crystal & space group & functional & result \\
\hline
FeRhAs & P2$_{1}$/m, no. 11 & r²SCAN & distance between the nearest rhodium and arsenic atoms 2.39 angstrom; minimum Fe–Fe interatomic distance 2.40 angstrom \\
C6H4N4O2Zn & P212121 & r2SCAN+rVV10 & distance between the nearest carbon and hydrogen atoms 1.08 angstrom; minimum N–N interatomic distance 1.14 angstrom; distance between the nearest carbon and oxygen atoms 1.26 angstrom; distance between the nearest carbon and nitrogen atoms 1.34 angstrom; minimum C–C interatomic distance 1.38 angstrom; distance between the nearest zinc and nitrogen atoms 2.02 angstrom \\